Q: What does transition-state theory on rev-vdW-DF2//r²SCAN+rVV10 give for the etch step (*O)2SiF2 + HF(g) + NH3(g) → (*O)SiF3 + *OH + NH3(g) (HF breaking the Si-O back bond, with NH3 as the proton's relay; once the site has reacted with 1 HF) on a-SiO₂ with a free-OH surface coverage of 1.4 groups/nm² (cleavage of the 1.59 Å bond of the Si initially coordinated by F at 1.58 and 1.58 Å and O at 1.59 and 1.61 Å, cell area 1.45 nm²) (remark: r2SCAN+rVV10 missed its lab check on barriers; a barrierless path may exist; one patch of a glass that a learned potential made; one site of one small amorphous model; other bonds change too; the products lie above the transition state; the saddle may be that of another motion; the surface is metastable, as it has a lower form)?
A: The log₁₀ k at 25 °C from an intermediate, k in s⁻¹ is 2.3, the log₁₀ k at 250 °C from an intermediate, k in s⁻¹ is 7.5 and the log₁₀ k at 600 °C from an intermediate, k in s⁻¹ is 10.3.

Task: estimate the HSE06+D3(BJ) result for a Mo vacancy near the interface of amorphous HfO₂ on monolayer MoS₂ (distance 3.1 Å from interface 2 into the MoS₂ monolayer, site bonded to 6 S atoms) (remark: one site in one model; the carrier is trapped on other atoms nearby).
Answer: net spin moment of the cell at charge -3 1 μB, closest S–S distance across the vacancy at charge -3 2.02 Å and largest atomic Hirshfeld spin population, on Mo, charge state -3 0.37 μB

Task: estimate the LAK on r²SCAN geometries result for InSb (F-43m) with Si on 6.25% of the In sites (9.0×10²⁰ cm⁻³) (periodic array of neutral dopants, at the undoped r2SCAN+rVV10 lattice, no spin-orbit coupling) (remark: the same calculation in HSE06 missed its lab check).
Answer: Burstein–Moss shift ΔE_BM (undoped host, rigid bands, same electron concentration) 1.071 eV, optical effective mass of the undoped host in the rigid-band approximation at the same electron concentration 0.210 m_0 and unscreened plasma frequency ħω_p (rigid-band model of the undoped host, same electron density) 2.43 eV

Q: What does DFT (r2SCAN) give for the complex formed by B at the Si position and C at the Si position in β-silicon nitride (M_tot = 1 μ_B at q = 0, M_tot = 0 μ_B at q = -1, metastable state at q = -1) (remark: the pair isn't bound at some charges; from an extrapolated curve; such barriers missed their lab check, and real ones can be far lower)?
A: The hole capture barrier E_b (classical, CCD, initial charge state q = -1) is 0.04 eV and the E_b (Marcus), hole capture, q = -1 is 0.02 eV.

Q: What does hybrid DFT (HSE06) give for the complex formed by Ca at the Zr position and Ge at the Zr position in monoclinic zirconium oxide [#14] (charge-state-specific ground-state geometry) (remark: not checked against measurements)?
A: The ΔE_form at ε_vol = -1.5% (hydrostatic), q = -2, E_F at VBM is 95 meV, the ΔE_form at ε_vol = +1.5% (hydrostatic), q = -2, E_F at VBM is -69 meV, the change in defect formation energy at -2% biaxial strain in the (001) plane for charge state -2, with the Fermi level at the VBM is 106 meV, the change in defect formation energy at +2% biaxial strain in the (001) plane for charge state -2, with the Fermi level at the VBM is -111 meV, the ΔE_f (q = -2, E_F = E_VBM) at -1% strain under uniaxial stress along [100] is 100 meV and the ΔE_f (q = -2, E_F = E_VBM) at +1% strain under uniaxial stress along [100] is -96 meV.

Q: What does r²SCAN+rVV10 give for the band of the Si-Cl stretch of Cl bonded to Si (one mode per cell) at the reacting site before the step HfCl3* → HfCl2* + Cl* (earlier: HfCl4 dissociates at its bond to Cl) on p(2×2) buckled-dimer reconstruction of clean Si(100) (slab model with a cell area of 1.2 nm²)?
A: The mean bond distance of the stretching bonds is 2.074 Å and the longitudinal Cartesian force constant between the bonded atoms is 13.7 eV/Å².

Q: What does RPBE give for molybdenum at the coincidence-lattice interface of copper (111) with the tantalum-terminated (0001) face of WC-type TaN (one impurity atom per 0.66 nm², near-coincidence match of 4:3 surface cells, in-plane rotation 30°, misfit accommodated by straining TaN -0.6% and -0.6%) (remark: not checked against measurements; an idealized interface, with no sites tried inside the TaN)?
A: The impurity segregation energy from substitutional solution in bulk copper, energetically most favourable site (negative if bound) is -1.10 eV.

Task: estimate the DFT (r2SCAN) result for P substituting for Ge at the 90° Shockley partial in germanium [#227] (Burgers vector 1/6⟨112⟩, line along ⟨110⟩, glide plane (111), core structure: glide set, with the single-period reconstruction, one defect per 16.1 Å of line) (remark: this method missed its lab check in Si).
Answer: defect–dislocation binding energy at E_F = E_V + 0.02 eV, positive for attraction 0.39 eV and defect–dislocation binding energy at E_F = E_V + 0.25 eV, positive for attraction 0.63 eV

Task: estimate the HISS result for N_O-H complex near the a-SiO₂/a-InGaZnO₄ interface (within non-crystalline InGaZnO₄, 6.3 Å from interface no. 2) (remark: one site in one model; includes a wider rearrangement of the stack; not checked against measurements).
Answer: energy released on binding a free H atom, with the defect in charge state +1 both before and after 3.46 eV

Q: What does DFT (r2SCAN) give for an added Ni atom in a-Si₂N₂O (average of the lowest-energy sites of the cells) (remark: not checked against measurements; a learned potential made the glass; the guest binds to a flaw of the glass in some cells)?
A: The (2+/+) thermodynamic transition level above the valence band edge is 0.33 eV, the (+/0) thermodynamic transition level above the valence band edge is 1.14 eV and the (0/-) thermodynamic transition level above the valence band edge is 2.58 eV.

Task: estimate the DFT (r2SCAN) result for an O atom (bonded to 2 Ga and 1 Zn; 3.19 Å from the defect) at an O vacancy (charge +2; the missing O was bonded to 3 Ga; nearest metals Ga at 1.9 Å, Ga at 1.9 Å, Ga at 2.1 Å, Ga at 3.2 Å and Zn at 3.5 Å) in amorphous Ga-Zn oxide (Ga:Zn = 2:1) (remark: such values missed their lab check; a learned potential made the glass; includes a lasting rearrangement of the glass).
Answer: ¹⁷O quadrupole coupling constant (C_Q) 4.31 MHz and quadrupole asymmetry parameter η 0.34

Q: What does rev-vdW-DF2 give for solid Pb(C12H28NP2Te2)2 (C12H28NP2Te2 has SMILES CC(C)P(=[Te])(N=P([Te-])(C(C)C)C(C)C)C(C)C) (C2/c molecular crystal with 4 formula units in the primitive unit cell) (remark: this method missed its lab check on differences between like compounds; this functional's sublimation energies depend on the pseudopotentials)?
A: The electronic sublimation energy (no vibrational corrections) is 233.5 kJ mol⁻¹, the subl. enthalpy (298 K, ΔE_static − 2RT approximation) is 228.6 kJ mol⁻¹, the negative of the intermolecular lattice energy is 263.7 kJ mol⁻¹ and the ΔE_relax (isolated molecule, crystal geometry → optimized geometry) is -30.2 kJ mol⁻¹.

Task: estimate the hybrid DFT (HSE06) result for the complex formed by Ge at the Al position and N at the O position in α-aluminium oxide (charge +1, spin 1/2, about C1 symmetry, nucleus: Ge with 1 N at 1.85 Å and 5 O at 1.85 to 1.99 Å, part of the defect, 1.85 Å from the atom with the most spin).
Answer: ⁷³Ge NQCC (eQV_zz/h) 34.8 MHz, η 0.35, Voronoi spin population of the atom -0.003 electrons, s-orbital spin population in the atom's PAW sphere -0.006 electrons, atomic p spin population ρ_p (PAW sphere) -0.009 electrons and d-orbital spin population in the atom's PAW sphere 0.004 electrons

Q: What does DFT (r2SCAN) give for the 8 O atoms (those within 4 Å of the defect) at an O vacancy (charge +2; the missing O was bonded to 3 In and 1 Ga; nearest metals Ga at 2.2 Å, In at 2.3 Å, In at 2.8 Å and Ga at 3.9 Å) in amorphous In-Ga-Zn oxide (In:Ga:Zn = 10:1:1) (remark: not checked against measurements; a learned potential made the glass; includes a lasting rearrangement of the glass; without the cell's charged background, about 0.2 eV higher per unit of positive charge)?
A: The average initial-state O 1s core-level binding energy shift relative to the same atoms in the defect-free structure is 0.12 eV.

Q: What does HSE06 band edges on the r²SCAN+rVV10 line-up give for a shorted capacitor of tetragonal (P42/nmc) HfO2 (100) between RuAl(110) electrodes (8 cation planes thick, clamped to the polar phase's lattice, pseudocubic indices, fourfold axis in the plane along the polar phase's long axis, CsCl-type RuAl strained to fit the film, abrupt single-domain model) (remark: this method missed its lab check; the film's middle turned polar)?
A: The mean electron SBH of the two contacts is 1.90 eV and the mean VBO of the two electrode interfaces (E_F − E_V) is 4.15 eV.

Task: estimate the rev-vdW-DF2 on r²SCAN+rVV10 geometries result for one H₂ molecule on free-standing monolayer h-BN with a 13-atom hole (the three rings about one B) whose 9 rim atoms each carry one H (remark: r2SCAN+rVV10 missed its lab check on the few such cases measured).
Answer: adsorption energy E_ads in the physisorbed state (negative when bound) -0.079 eV

Q: What does ωB97M-V/SMD//B3LYP-D4 give for the intermediate in the aqueous cleavage of the Ge-H bond of Ge(SiH3)3-H (a cluster model of SiGe) by NH2O⁻ (3 further explicit waters, etchant at 1 mol/L, associative path; at this point: adduct)?
A: The Wiberg bond index (WBI) for the Ge-H bond to the departing group is 0.71, the IAO partial charge of the central Ge is 0.06 e, the IAO atomic charge on the departing H atom is -0.25 e and the Wiberg bond index of the newly formed Ge–O bond is 0.24.

Task: estimate the ωB97M-V/SMD//B3LYP-D4 result for the aqueous oxidation of the Ge-H bond in GeH₃-H by H₂O₂ with NH₃ (+3 explicit H2O, [preassociated etchant] = 1 M, one-step oxidation) (remark: this method missed its lab check; probably too high, as this functional overestimates saddles with a long O-O bond).
Answer: free-energy barrier relative to infinitely separated reactants, Ge-O forms, H-O forms, Ge-H breaks, O-O breaks, H transfer, 25 °C 164.0 kJ mol⁻¹

Task: estimate the DFT (r2SCAN) result for an O atom (bonded to 3 In and 2 Zn; 3.32 Å from the defect) at an O vacancy holding one H (charge -1; as H on metal; the missing O was bonded to 3 In; nearest metals In at 2.1 Å, In at 2.2 Å, In at 2.3 Å, Zn at 3.1 Å and Zn at 3.2 Å) in amorphous InZnO_x (In/Zn = 1/1) (remark: such values missed their lab check; a learned potential made the glass; it may ionize in a larger cell; metals trap two of the electrons, and in HSE06 such forms are almost never as stable as charge +1).
Answer: ¹⁷O quadrupole coupling constant (C_Q) 1.19 MHz and quadrupole asymmetry parameter η 0.17

Q: What does harmonic transition-state theory on rev-vdW-DF2 give for the reaction Al(CH3)3* → Al(CH3)2* + CH3* on Al/Ni-terminated NiAl(110) precovered with 2.4 dmap per nm² (1.64 nm² cell, dmap: 1-dimethylamino-2-propoxide) (remark: this method missed its lab check on clean surfaces' barriers; the layer rearranges into a higher form than its reference, and a lower one may exist; the layer rearranges into a lower form than its reference; the layer has a lower arrangement that the search missed; the saddle has no imaginary mode on a rigid slab)?
A: The log10 of the reverse rate constant in s⁻¹ at 300 °C, per site at unit coverages is 8.0.

Task: estimate the r²SCAN+rVV10 result for SrZrO₃ (perovskite) (coherent (001) layer, biaxial misfit strain u_m = 0%, Pnma phase, pseudo-cubic axes ordered a ≤ b) (remark: this method missed its lab check; r2SCAN+rVV10 missed a lab check of how strain shifts anatase's soft mode).
Answer: soft-mode dielectric strength normalised to the sum over all polar phonons (E ∥ a) 0.22 and soft-mode dielectric strength normalised to the sum over all polar phonons (E ∥ c) 0.21

Q: What does HSE06 on r²SCAN geometries give for a Ga atom (bonded to 4 O; 2.46 Å from the defect) at an O vacancy (charge +2; the missing O was bonded to 1 Ga and 3 Zn; nearest metals Zn at 2.0 Å, Zn at 2.1 Å, Zn at 2.1 Å, Ga at 2.5 Å and Zn at 3.2 Å) in amorphous In-Ga-Zn oxide (In:Ga:Zn = 1:3:6) (remark: such values missed their lab check; a learned potential made the glass)?
A: The ⁷¹Ga C_Q is 29.1 MHz.

Task: estimate the r²SCAN+rVV10 result for a gain peak (mostly the C-C stretch of CH bonded to two C and Ru) in the infrared difference spectrum (after less before, reacting groups only, field normal to the surface, 20 cm-1 line width) of the step RuCp2 → Ru(C5H5)* + C5H5* on uncovered (111) face of copper (slab model with a cell area of 0.9 nm²) (remark: such values missed their lab check in r2SCAN+rVV10; the product may have lower forms).
Answer: harmonic wavenumber 1118 1/cm

Task: estimate the PBEsol on r²SCAN geometries result for Sc at the Co position in cobalt disilicide [#225] (remark: not checked against measurements).
Answer: solution energy of Sc relative to bulk Sc and bulk Co 3.21 eV